First-principles data

HSE06+D3 run on Zr3S4Se2 [P31m] finished: ω_max(Γ) of the simulation cell = 328.1 cm^-1
r²SCAN+D3(BJ)-ATM run on HfTiGe2O8 [I-4] finished: ω_max(Γ) of the simulation cell = 812.9 cm^-1, mixing enthalpy with respect to I41/a HfGeO4 and I41/a TiGeO4 = 14.99 meV atom⁻¹
hybrid DFT (HSE06) run on ZnInGaTe2S2 [P1] finished: ω_max(Γ) of the simulation cell = 325.0 cm^-1, mixing enthalpy with respect to I-4 ZnInGaTe4 and I-4 ZnInGaS4 = 24.89 meV atom⁻¹
HSEsol run on ZnSe [P6422] finished: ω_max(Γ) of the simulation cell = 240.5 cm^-1
hybrid DFT (HSE06) run on NiZrO3 [R-3] finished: ω_max(Γ) of the simulation cell = 672.7 cm^-1, max. atomic spin moment ms = 1.756 μ_B
MACE-MPA-0 (machine-learned potential) run on MgSnPbAs2 [Cm] finished: ω_max(Γ) of the simulation cell = 176.9 cm^-1, mixing enthalpy with respect to R-3m MgSn2As2 and R-3m MgPb2As2 = 2.277 meV atom⁻¹
DFT (PBEsol) run on MgCdS2 [P-4m2] finished: ω_max(Γ) of the simulation cell = 341.0 cm^-1, mixing enthalpy with respect to F-43m MgS and F-43m CdS = -0.184 meV atom⁻¹
DFT (r2SCAN) run on ScGaCu2O4 [P-3m1], 1/1 SL finished: ω_max(Γ) of the simulation cell = 755.9 cm^-1
r²SCAN+rVV10 run on CrSe2 [Cmcm] finished: ω_max(Γ) of the simulation cell = 324.0 cm^-1, max. atomic spin moment ms = 2.364 μ_B
hybrid DFT (HSE06) run on Au2MnZrSe4 [Fmm2] finished: ω_max(Γ) of the simulation cell = 258.7 cm^-1, max. atomic spin moment ms = 4.545 μ_B
PET-OMAD-S (machine-learned potential) run on La2Lu2S4TeSe [C2] finished: ω_max(Γ) of the simulation cell = 298.1 cm^-1
DFT (r2SCAN) run on Ag2SiS3 [Imm2] finished: ω_max(Γ) of the simulation cell = 581.8 cm^-1